1. cubic MoScBa$_2$O$_6$ (Fm$\bar{3}$m, no. 225): MS-PBEl ΔE$_f$ -2.80 eV per atom
2. rhombohedral FeTi$_2$N (R$\bar{3}$m, no. 166): N12 ΔE$_f$ -0.87 eV per atom
3. tetragonal Pt$_8$Mg (I4/mmm, no. 139): vdW-DF-cx (remark: doubtful: it includes the strain energy of another functional's geometry) ΔE$_f$ -0.26 eV per atom
4. tetragonal TcTlCsFCl$_5$ (P4mm, no. 99): DFT (LDA) (remark: doubtful: it includes the strain energy of another functional's geometry) ΔE$_f$ -1.56 eV per atom
5. tetragonal Fe$_2$MgB$_2$ (I4/mmm, no. 139): DFT-HSE06 (remark: not the ground state; doubtful) ΔE$_f$ 0.10 eV per atom
6. C10H6F6N2O2 (P-1): rVV10 ΔE$_f$ -0.75 eV per atom
7. InGa3AsSb3 (Pmm2): DFT-r2SCAN ΔE$_f$ -0.24 eV per atom
8. rhombohedral Ni$_5$PtCo (R3m, no. 160): DFT-PBEsol ΔE$_f$ 0.05 eV per atom
9. rhombohedral NiCoW$_2$Nb$_4$ (R$\bar{3}$m, no. 166): MACE-MPA-0 (machine-learned potential) ΔE$_f$ 0.01 eV per atom
10. Ge3Si3C8 (R3m): DFT-PBEsol ΔE$_f$ 0.33 eV per atom
11. rhombohedral Y$_5$N (R$\bar{3}$m, no. 166): DFT (LDA) (remark: doubtful: it includes the strain energy of another functional's geometry) ΔE$_f$ -0.64 eV per atom
12. hexagonal Ir$_6$HfGe$_6$ (P6/mmm, no. 191): MS0 (remark: doubtful: it includes the strain energy of another functional's geometry) ΔE$_f$ -0.27 eV per atom
13. SrRu2GeAs (Fmm2), Fmm2 order: DFT-PBEsol (remark: doubtful: it relaxed to a cell whose proportions differ from the given one's by over 8%) ΔE$_f$ -0.59 eV per atom
14. tetragonal Cu$_8$Ag (I4/mmm, no. 139): DFT-PBEsol ΔE$_f$ 0.04 eV per atom
15. Pd4NiAgSn2 (P4/nmm): DFT-PBEsol ΔE$_f$ -0.39 eV per atom
16. orthorhombic AlFeSi$_2$ (Cmcm, no. 63): DFT-PBEsol ΔE$_f$ -0.40 eV per atom
17. tetragonal CoIrNi$_6$ (P4/mmm, no. 123): r2SCAN-L (remark: doubtful: it includes the strain energy of another functional's geometry) ΔE$_f$ 0.04 eV per atom
18. orthorhombic Ni$_2$ZrHfGe$_2$ (Pmn2$_1$, no. 31): DFT-PBEsol ΔE$_f$ -0.84 eV per atom
19. tetragonal VTa$_8$ (I4/mmm, no. 139): MACE-MPA-0 (machine-learned potential) ΔE$_f$ 0.02 eV per atom
20. orthorhombic Sn$_3$Pd$_2$Co$_6$Sb (Pmm2, no. 25): DFT-PBEsol ΔE$_f$ 0.02 eV per atom
21. Ta2Co3Al3 (P4mm): DFT-HSE06 (remark: doubtful: it includes the strain energy of another functional's geometry) ΔE$_f$ -0.04 eV per atom
22. monoclinic Ti$_6$SiGe$_5$ (C2, no. 5): GAM ΔE$_f$ -0.58 eV per atom
23. tetragonal Au$_7$Co (I4/mmm, no. 139): BEEF-vdW (remark: doubtful: it includes the strain energy of another functional's geometry) ΔE$_f$ 0.18 eV per atom
24. orthorhombic Cu$_3$AsSe$_4$ (Pmn2$_1$, no. 31): PET-MAD-S 1.6 (machine-learned potential) ΔE$_f$ -0.19 eV per atom; vs expt.: Cu3AsSe4 (I-42m): formation enthalpy -157.2 kJ/mol, or -0.2037 eV/atom (298 K, EMF)
25. rhombohedral NiRh$_4$ (R$\bar{3}$m, no. 166): DFT-PBEsol ΔE$_f$ 0.03 eV per atom
26. tetragonal Rb$_2$SbSeCl$_5$ (I4mm, no. 107): BEEF-vdW ΔE$_f$ -1.29 eV per atom
27. rhombohedral Pt$_3$Ir$_2$ (R$\bar{3}$m, no. 166): TM ΔE$_f$ 0.01 eV per atom
28. orthorhombic Co$_2$SbAsO$_6$ (Cmcm, no. 63): PBE+U ΔE$_f$ -1.57 eV per atom
29. orthorhombic CuIr$_2$Zr$_3$ (Cmmm, no. 65): optB88-vdW ΔE$_f$ -0.67 eV per atom
30. orthorhombic Hf2TiWMoN5 (Imm2): DFT-r2SCAN (remark: doubtful: it includes the strain energy of another functional's geometry) ΔE$_f$ -1.23 eV per atom
31. rhombohedral GaInMgSiO$_6$ (R3, no. 146): DFT-PBEsol ΔE$_f$ -2.29 eV per atom
32. tetragonal ZnLa$_3$N (P4/mmm, no. 123): DFT-PBEsol ΔE$_f$ -0.73 eV per atom